With r2SCAN ΔSCF, we obtain for an N atom (bonded to 6 Ti at 2.13 to 2.17 Å; 3.0 Å from the defect's centre; 3.5 Å into the electrode from the electrode's outer plane that the polarization points towards) at O on N's site (3.5 Å into the electrode from the electrode's outer plane that the polarization points towards) in a stack of orthorhombic Hf0.5Zr0.5O2 between TiN(111) electrodes (remark: atoms' shifts narrowly missed their lab check; one small model of the interface; the stack's own moments are left out) a N 1s XPS peak position in binding energy (EF = 0, calibrated to one measured peak) of 397.12 eV and a N 1s core-electron binding energy (CEBE) minus its mean inside the electrode without the defect of 0.06 eV.
Calculations on an O atom (bonded to 2 Ga and 1 Zn; 2.48 Å from the defect) at an O vacancy holding two H (charge 0; as two H on metals; the missing O was bonded to 2 Ga and 1 Zn; nearest metals Ga at 1.7 Å, Ga at 1.9 Å, Zn at 2.0 Å, Zn at 3.0 Å and Ga at 3.1 Å) in Ga-Zn-O in the amorphous phase (Ga:Zn at. ratio 2:1) with r2SCAN (remark: such values missed their lab check; a learned potential made the glass) yield a ¹⁷O quadrupole coupling C_Q (eQV_zz/h) of 5.39 MHz and an asymmetry ηQ of the quadrupole coupling tensor of 0.71.
With HSE06 ΔSCF on r2SCAN geometries, we obtain for Ge on La's site next to Si on La's site in hexagonal La2O3 (P-3m1) (charge 0, atom: O with 1 Si at 1.64 Å and 3 La at 2.53 to 3.26 Å, 1.6 Å from the defect) (remark: such values missed their lab check) an O 1s BE shift referenced to the same crystallographic site in the pristine host of 0.81 eV and an O 1s XPS chemical shift vs. the mean of all oxygen sites in the defect-free crystal of 0.94 eV.
Calculations on Ba on Al's site in Al7BN8 (Cm) (an ordered alloy, on the 4b site with 4 N neighbours at a mean 1.90 Å, in the growth that favours it most, with chemical potentials relative to the elements of -1.12 eV for Ba and -2.23 eV for Al) with r2SCAN with HSE06 band edges (remark: a lower state may be missing; the host itself is unstable; the chemical potentials are unsure; not converged with the cell's size; an unsure finite-size correction; not checked against measurements) yield an E_form at the VBM (q = +3) of 2.04 eV.
Calculations on a near-interface Si vacancy, HfO2/SiO2 on (001) Si (SiO2/Si(001) interface 1 at the upper face of the Si, 3.0 Å deep in Si, site with Si coordination number 4) with HSE06 (remark: one site in one model; a nearby site is lower; a lower state of another sort isn't counted; not converged with the cell's size; this method missed its lab check) yield a disproportionation energy U_eff for 2 D^q → D^(q+1) + D^(q−1), q = 0 of 0.52 eV and a disproportionation energy U_eff for 2 D^q → D^(q+1) + D^(q−1), q = -1 of 0.33 eV.
With PBEsol, we obtain for the C_B–Mg_B center in h-boron nitride (at the measured lattice, charge +1, C1 symmetry, local vibrational mode: the only one, mainly a stretch of N-C) (remark: may lie within the host's longitudinal optical band) an ω_harm of 1571 cm-1.
Calculations on the reaction Cu(P(CH3)3)(acac)(g) + 3 Al(CH3)3(g) → CuAl2(s) + Al(acac)(CH3)2(g) + P(CH3)3(g) + 7 CH3(g) (acac: acetylacetonate) with ωB97M-V with measured sublimation enthalpies and rev-vdW-DF2's formation energy of the solid (remark: this method missed its lab check) yield an enthalpy of reaction at 298 K of 9.48 eV.
Calculations on the Al_Hf–Nb_Hf center in monoclinic hafnium(IV) oxide (charge -1, spin 1/2, about C1 symmetry, nucleus: Hf with 7 O at 2.04 to 2.26 Å, 3.47 Å from the atom with the most spin) with r2SCAN on HSE06 geometries (remark: hardly checked against measurements for such a metal; the isotropic part lacks core polarization) yield an isotropic hyperfine coupling constant of ¹⁷⁷Hf of 6.10 MHz and a dipolar ¹⁷⁷Hf hyperfine coupling constant T (A∥ = a_iso + 2T) of -0.18 MHz.
With r2SCAN+rVV10, we obtain for the point defect Gd_Al in cubic aluminium antimonide a number of unpaired electrons outside 4f shells in charge state +1 of 1, a number of unpaired electrons outside 4f shells in charge state 0 of 0.0 and a number of unpaired electrons outside 4f shells in charge state -1 of 1.
Calculations on an O atom (bonded to 2 Ga and 2 Zn at 1.99 to 2.05 Å) in Ga-Zn-O in the amorphous phase (Ga:Zn at. ratio 1:1) (defect-free, melt-quenched sample 4) with HSE06 on r2SCAN geometries (remark: such values missed their lab check; a learned potential made the glass; the sign means little, as η is near 1) yield a ¹⁷O quadrupole coupling C_Q (eQV_zz/h) of 2.39 MHz.
With HSE06-D3(BJ)//r2SCAN+rVV10, we obtain for the etch step *NH + HBr(g) → Br (held as an anion, near the surface but with no covalent bond to it) + *NH-H (HBr splitting its H-Br bond) on NH2- and H-covered (10-10) face of GaN (one NH2 on each topmost gallium, one H on each topmost nitrogen) (0.99 nm² surface cell) (remark: not checked against measurements; a barrierless path may exist; a higher saddle may lie on the way; a lower path may exist; the saddle covers only a later part of the step; the saddle covers only part of the step; the saddle may be that of another motion) a reverse energy barrier ΔE‡ relative to an intermediate of 2.33 eV.
Calculations on CH3CHCH2 adsorbate on NiAl(100), Al-terminated with r2SCAN+rVV10//rev-vdW-DF2 (remark: the same calculation in rev-vdW-DF2 missed its lab check) yield a binding energy to the surface (negative if bound) of -1.80 eV and a formation energy (reference species: CH4(g), H2(g)) of 1.36 eV.
With r2SCAN, we obtain for an O atom (bonded to 2 In and 2 Zn at 1.90 to 2.31 Å) in In-Zn-O in the amorphous phase (In:Zn at. ratio 1:1) (defect-free, melt-quenched sample 5) (remark: such values missed their lab check; a learned potential made the glass) a ¹⁷O quadrupole coupling C_Q (eQV_zz/h) of 1.57 MHz and an asymmetry ηQ of the quadrupole coupling tensor of 0.25.
With HSEsol, we obtain for the Y_Hf–H_i center in zircon-type hafnium(IV) silicate (lowest-energy configuration for each charge state) (remark: the pair may not be bound; not checked against measurements) a relaxation volume for q = -2, EF at the VBM of 11.6 Å3, a relaxation volume ΔV_rel of the -2 charge state, Fermi energy at the conduction band edge of 4.4 Å3, a strain derivative of the defect formation energy, dE_f/dε, for biaxial tension in the (001) plane, q = -2, EF at the VBM of -164 meV/%, a strain derivative of the defect formation energy for uniaxial stress along [100] (tensile strain positive), charge state -2, EF at the VBM, minimum over defect orientations of -105 meV/% and a max. dE_f/dε over orientations (uniaxial stress ∥ [100], tensile ε > 0, q = -2, EF = E_VBM) of -50 meV/%.
Calculations on a neutral Te atom on Ge's site in (2×1) phase of H-covered Ge(001) (1.28 nm² surface cell) with rev-vdW-DF2//r2SCAN+rVV10 (remark: r2SCAN+rVV10 missed its lab check; includes a rearrangement of the surface) yield a third-layer segregation energy under a dimer row, referenced to the ninth layer, negative if favourable of -0.77 eV.
Calculations on tantalum trialuminide (I4/mmm, no. 139) (D0₂₂, shear (110)/[1-10], all other stress components relaxed) with r2SCAN (remark: past the first instability in r2SCAN) yield a length of the most stretched Ta–Al bond at 17.5% shear strain of 3.009 Å, a length of the most stretched Ta–Al bond at 18.8% shear strain of 3.021 Å, a length of the most stretched Ta–Al bond at 21% shear strain of 3.041 Å and a length of the most stretched Ta–Al bond at 24.5% shear strain of 3.073 Å.
Calculations on polar o-Hf0.5Zr0.5O2 co-doped with cation-site Al (6.25%) and anion-site F (3.12%) (no applied stress, one SQS realization with cell contents Hf15Zr15Al2O62F2) with PBEsol (remark: not checked against measurements) yield an arithmetic mean of the Voigt and Reuss bulk moduli of 197 GPa and a shear modulus (Voigt–Reuss–Hill average) of 99 GPa.
With B3LYP-D4/C-PCM, we obtain for the first intermediate in the cleavage of the Si–O bond of the SiO2 cluster model Si(OH)F2-OSiH3 by H3PO4 in aqueous solution (1 further explicit water, etchant at 1 mol/L, associative path; at this point: adduct) a length of the Si–O bond to the leaving group of 1.670 Å.
Calculations on an In atom (bonded to 5 O; 3.84 Å from the defect) at interstitial H (charge -1; as a hydroxyl; nearest metals Ga at 2.6 Å, In at 2.7 Å, In at 2.7 Å, In at 2.8 Å and Ga at 3.0 Å) in In-Ga-O in the amorphous phase (In:Ga at. ratio 2:1) with LAK on r2SCAN geometries (remark: such values missed their lab check, which had only other elements; a learned potential made the glass; it may ionize in a larger cell; metals trap two of the electrons, and in HSE06 such forms are almost never as stable as charge +1) yield a ¹¹⁵In NMR quadrupolar coupling parameter C_Q of -323 MHz.
With r2SCAN, we obtain for an O atom (bonded to 4 In; 2.83 Å from the defect) at an O vacancy (charge +2; the missing O was bonded to 3 In and 1 Ga; nearest metals In at 2.2 Å, Ga at 2.2 Å, In at 2.3 Å, In at 2.5 Å and In at 3.3 Å) in In-Ga-O in the amorphous phase (In:Ga at. ratio 3:1) (remark: such values missed their lab check; a learned potential made the glass; the structure isn't a minimum in HSE06) a ¹⁷O quadrupole coupling C_Q (eQV_zz/h) of 2.21 MHz and an asymmetry ηQ of the quadrupole coupling tensor of 0.83.
Calculations on the elementary step (CH3)2NNH2* ⟶ CH3N(CH2)NH2* + H* on a Ru(0001) surface precovered with 2,3-dimethylbutadiene at 1.3 nm⁻² (1.59 nm² cell, dmbd: 2,3-dimethylbutadiene) with harmonic transition-state theory on RPBE//rev-vdW-DF2 (remark: any barrier to entering the layer is left out; may be too fast, as any rise to the separated fragments isn't counted) yield a log10 γ (reaction probability per gas-phase collision with the surface, no blocking by the layer, 300 °C) of -10.5.
Calculations on Al3Sc (Pm-3m) (L12 structure, in uniaxial strain normal to (100), lateral lattice held) with r2SCAN (remark: past the first instability in r2SCAN) yield a tensile Cauchy stress σ at a strain of 15% of 16.6 GPa, a tensile Cauchy stress σ at a strain of 18% of 17.4 GPa, a tensile Cauchy stress σ at a strain of 21% of 18.1 GPa, a tensile Cauchy stress σ at a strain of 24% of 18.7 GPa, a tensile Cauchy stress σ at a strain of 27% of 19.1 GPa and a tensile Cauchy stress σ at a strain of 30% of 19.2 GPa.
Calculations on the first transition state in the aqueous cleavage of the Si-P bond of Si(OH)3-PH2 (a cluster model of phosphorus-doped silicon) by water (3 further explicit waters, in pure water, associative path; at this point: Si-O forms) with B3LYP-D4/C-PCM yield a length of the Si–P bond to the leaving group of 2.256 Å, a modulus of the imaginary frequency ωi of 124 cm-1, an incipient Si–O bond length of 2.353 Å and an entering group–reaction centre–leaving group angle of 79 degrees.
With harmonic transition-state theory on r2SCAN+rVV10//rev-vdW-DF2, we obtain for the reaction Ru(tmm)(CO)3* → Ru(tmm)(CO)2* + CO* on Al-terminated RuAl(100) precovered with 1.9 tmm per nm² (1.61 nm² cell, tmm: trimethylenemethane) (remark: the same calculation in rev-vdW-DF2 missed its lab check on clean surfaces' barriers; may be too fast, as any rise to the separated fragments isn't counted) a 200 °C forward rate constant, log10(k/s⁻¹) of 9.6, a 300 °C forward rate constant, log10(k/s⁻¹) of 10.2, a 400 °C forward rate constant, log10(k/s⁻¹) of 10.6 and a log10 γ (reaction probability per gas-phase collision with the surface, no blocking by the layer, 300 °C) of 0.0.
With HSE06 on r2SCAN geometries, we obtain for an O atom (bonded to 2 In and 2 Zn; 3.42 Å from the defect) at interstitial H (charge -1; as H on metal; nearest metals In at 1.8 Å, In at 2.3 Å, Ga at 2.4 Å, Ga at 2.7 Å and Ga at 3.1 Å) in amorphous In-Ga-Zn-O (In:Ga:Zn = 1:3:2) (remark: such values missed their lab check; a learned potential made the glass; usually not the lowest form at this charge; includes a lasting rearrangement of the glass) a ¹⁷O quadrupole coupling C_Q (eQV_zz/h) of 1.55 MHz.
With HSE06 on r2SCAN geometries, we obtain for a Zn atom (bonded to 4 O; 3.04 Å from the defect) at interstitial H (charge -1; as a hydroxyl; nearest metals Zn at 2.3 Å, Zn at 2.5 Å, Zn at 2.8 Å, Zn at 3.0 Å and Zn at 3.4 Å) in Ga-Zn-O in the amorphous phase (Ga:Zn at. ratio 1:5) (remark: such values missed their lab check; a learned potential made the glass; metals trap two of the electrons, and in HSE06 such forms are almost never as stable as charge +1; includes a lasting rearrangement of the glass) a ⁶⁷Zn quadrupolar coupling constant C_Q of 21.7 MHz.
With r2SCAN, we obtain for decohesion at a (10-10) layer of zinc atoms substituting for aluminum in aluminium nitride (P63mc, no. 186) (wurtzite, 1.62 Zn atoms/nm² (1 per 4 primitive surface cells), charge-neutral supercell, cleaved across an interlayer spacing of 1.79 Å, both faces terminated by Al and N) (remark: not checked against measurements; may depend on the slab's thickness) a change in relaxed ideal work of fracture per Zn atom (energy at the new surface minus that in the bulk, negative if embrittling) of -1.57 eV, a relative change in relaxed cleavage energy compared with the pristine crystal of -8.4 % and an energy per unit cross-sectional area to cleave into two relaxed surfaces of 4.44 J/m².
Calculations on the elementary step MoO2Br2* → MoO2Br* + Br* on tetragonal MoSi2(112) (Si termination) with N(CH3)2 pre-adsorbed at 4.0 per nm² (surface cell area 1.24 nm²) with harmonic transition-state theory on rev-vdW-DF2 (remark: this method missed its lab check on clean surfaces' barriers; the surface itself rearranges; the saddle has no imaginary mode on a rigid slab; may be too fast, as any rise to the separated fragments isn't counted) yield a 200 °C forward rate constant, log10(k/s⁻¹) of 9.4, a 300 °C forward rate constant, log10(k/s⁻¹) of 10.0 and a 400 °C forward rate constant, log10(k/s⁻¹) of 10.4.
With DLPNO-CCSD(T)/CBS//B3LYP-D4 plus ωB97M-V/SMD solvation, we obtain for aqueous-phase acidic hydrolysis of the silicon–nitrogen bond by H3O⁺ in silicon nitride modeled as the Si(NH2)2(OH)-NHSiH3 cluster (etchant 1 mol dm⁻³, 1 additional explicit solvent water, associative mechanism) (remark: this method missed its lab check; with so few waters the separated reactants lie too high, so the etchant seems too reactive) a relative Gibbs energy of intermediate 3 (adduct, 25 °C, separated reactants = 0) of -77.5 kJ mol⁻¹, a G(TS4) − G(separated reactants) for Si-N cleavage at 25 °C of -54.0 kJ mol⁻¹ and a Gibbs energy ΔG of the post-reactive complex relative to the reactants at infinite separation (25 °C) of -133.8 kJ mol⁻¹.
With optB88-vdW on rev-vdW-DF2 geometries, we obtain for an ordered monolayer of the phosphonic acid C11H25O3P (R-PO(OH)2 → RPO3H* + ½ H2, R = undecyl) on clean aluminum (111) surface (surface density 4.84 molecules per nm², 1 in each cell) (remark: not checked against measurements; a thicker slab binds a little more weakly) an energy change per molecule on reaction of the gas with the uncoated surface (negative if energy is released) of -3.82 eV.
Calculations on vacancy-mediated migration of vanadium in trinickel silicide (Pm-3m, no. 221) (occupying the Ni lattice site, associated with a missing Ni atom) with r2SCAN (remark: this method missed its lab check; an upper bound) yield a Q at fixed vacancy concentration of 0.98 eV.
With r2SCAN, we obtain for an O atom (bonded to 2 Ga and 2 Zn; 3.49 Å from the defect) at an O vacancy (charge +2; the missing O was bonded to 4 Zn; nearest metals Zn at 1.9 Å, Zn at 2.1 Å, Zn at 2.4 Å, Zn at 3.0 Å and Zn at 3.3 Å) in Ga-Zn-O in the amorphous phase (Ga:Zn at. ratio 1:2) (remark: such values missed their lab check; a learned potential made the glass) a ¹⁷O quadrupole coupling C_Q (eQV_zz/h) of -3.52 MHz and an asymmetry ηQ of the quadrupole coupling tensor of 0.24.